Simulation summary

Calculations on (111) cleavage with H occupying interstitial sites on the fracture plane in Rh (No. 225) (31.98 H per nm² or 2 per primitive cell of the plane, neutral cell, cut between atomic planes 2.19 Å apart) with RPBE on rescaled r2SCAN geometries (remark: not checked against measurements; the guests' form in the crystal is probably only metastable) yield a change in the work of rigid separation from the pure host value, per hydrogen atom of -0.31 eV, a peak cohesive stress in unrelaxed cleavage, approximated by the stress at r2SCAN's peak-stress opening of 20.2 GPa and an estimated change in peak cohesive stress (σ_max − σ_max,pure)/σ_max,pure at the r2SCAN peak-traction opening of -31.8 %. Calculations on (01-12) cleavage with H occupying interstitial sites on the fracture plane in Al2O3 (No. 167) (corundum-type structure, 4.1 H per nm² or 1 per primitive cell of the plane, neutral cell, cut between atomic planes 1.35 Å apart, with O outermost on both sides) with PBEsol on rescaled r2SCAN geometries (remark: not checked against measurements) yield a change in the work of rigid separation from the pure host value, per hydrogen atom of -1.14 eV, a peak cohesive stress in unrelaxed cleavage, approximated by the stress at r2SCAN's peak-stress opening of 34.4 GPa and an estimated change in peak cohesive stress (σ_max − σ_max,pure)/σ_max,pure at the r2SCAN peak-traction opening of -14.5 %. With r2SCAN+rVV10 on r2SCAN geometries, we obtain for cleavage through a sheet of interstitial H in the (111) plane of Ir (Fm-3m) (5.21 H per nm² or 1 per 3 primitive cells of the plane, neutral cell, cut between atomic planes 2.22 Å apart) (remark: not checked against measurements) a change in the work of rigid separation from the pure host value, per hydrogen atom of -1.43 eV, a peak cohesive stress in unrelaxed cleavage, approximated by the stress at r2SCAN's peak-stress opening of 36.9 GPa and an estimated change in peak cohesive stress (σ_max − σ_max,pure)/σ_max,pure at the r2SCAN peak-traction opening of -19.0 %. Calculations on (100) cleavage with H occupying interstitial sites on the fracture plane in Cu (No. 225) (3.92 H per nm² or 1 per 4 primitive cells of the plane, neutral cell, cut between atomic planes 1.79 Å apart) with r2SCAN meta-GGA (remark: not checked against measurements) yield a change in the work of rigid separation from the pure host value, per hydrogen atom of -0.51 eV, a σ_max of the rigid traction–separation curve of 21.5 GPa and a change in peak cohesive stress (σ_max − σ_max,pure)/σ_max,pure of -8.8 %.